Calculated properties

[DFT (LDA)] oxygen-deficient Al-doped rutile TiO2 (2 Ti-site Al and 1 O vacancy in 16 f.u.), coherent (101) epitaxy on MoO2, most stable of the configurations tested, P1, ideal rutile setting, single-domain state at 0 K, strain held fixed (remark: the same calculation in r2SCAN+rVV10 missed its lab check; the rutile cell can't hold a distortion that may lower it; for one orientation of the dopants; seems to include a switch that may be irreversible; the cell is polar, so this may be a frozen ferroelectric's response; r2SCAN+rVV10 missed a lab check of how strain shifts anatase's soft mode; undoped rutile TiO2 comes out much too soft): induced OOP polarization at 1 MV/cm (dielectrically softer sense) = 19.77 μC/cm2, energy stored per unit volume at a through-thickness field of 1 MV/cm of the softer polarity = 8.11 J/cm³
[DFT (r2SCAN)] Sn at the coincidence interface of Cu(111) with N-terminated wurtzite AlN(000-1), one solute atom per 0.72 nm², matched at 13:9 surface cells, rotated by 13.9°, AlN strained by -2.2% and -2.2% (remark: not checked against measurements; an idealized interface, with no sites tried inside the AlN; the fracture surfaces are metastable; the conductor would break within itself first; includes a transfer of charge that parted faces wouldn't have): ΔE_seg (free surface) for a solute moving from a bulk Cu substitutional site onto the AlN fracture surface, negative if bound = -3.82 eV
[optB88-vdW//rev-vdW-DF2] MoF6 adsorbed on Mo(110) precovered with 14.3 Zn per nm², 1.12 nm² cell (remark: the same calculation in rev-vdW-DF2 missed its lab check on clean surfaces): Ead (negative = bound) = -1.82 eV, change in adsorption energy relative to the clean surface (positive = weaker binding) = 0.99 eV
[r2SCAN+rVV10] Si2Cl6/a-Si3N4 (4.3 NH2 nm⁻², 4.3 NH nm⁻²), non-dissociative adsorption, θ = 0.86 nm⁻² (remark: not checked against measurements; one small patch, and a learned potential made the glass; the surface is metastable, as it has a lower form): energy of adsorption, negative when adsorption is favorable = -1.02 eV